DFT results

Crystal, Case, Theory, Remark, Result
CH adsorbed on Al-terminated Ni2Al3(10-11), -, optB88-vdW//rev-vdW-DF2, the same calculation in rev-vdW-DF2 missed its lab check, E_form using CH4 gas and H2 gas as references 0.03 eV
"AlN(10-10), with one NH2 on each top Al and one H on each top N", "band of the Hf-N stretch of N bonded to two C and Hf (mixed with the rock of CH3 bonded to N; 2 modes per cell) at the reacting site after the step N-H* + Hf(NMe2)4 → N-Hf(NMe2)3* + HNMe2, 0.9 nm² cell", PBEsol, not checked against measurements; the product may have lower forms, IR intensity per cell from the dynamic dipole normal to the surface 6.2 km/mol
hexagonal La2O3(0001) hydroxylated to 10.0 OH groups/nm², "Cl atom (in AlCl2; bonded to Al; accepting an H bond from O; one of 2 alike) of the adsorbed product of the step O-H* + AlCl3 → O-AlCl2* + HCl, adsorption density 0.83 nm⁻²", r2SCAN ΔSCF on r2SCAN+rVV10 geometries, "its lab check passed, but had no case like this; one of several forms of this termination; the surface is metastable, as it has a lower form; the product may have lower forms; a little less sure, as it converged slowly", binding energy Eb of the chlorine 2p3/2 level with respect to the vacuum level of the surface without adsorbates (calibrated to one measured line) 203.02 eV
hydrogen-terminated germanium (111) with one Ge-H bond per top-layer atom, "etch step (*Ge)SiF3 → *GeF + SiF2(g) (SiF2 leaving), lateral cell size: 1.25 nm²", transition-state theory on rev-vdW-DF2//r2SCAN+rVV10, r2SCAN+rVV10 missed its lab check on barriers; the products lie above the transition state; the saddle may be that of another motion, log10(k/s⁻¹) for barrier crossing at 25 °C -26.9; log10(k/s⁻¹) for barrier crossing at 250 °C -9.2; log10(k/s⁻¹) for barrier crossing at 600 °C 0.3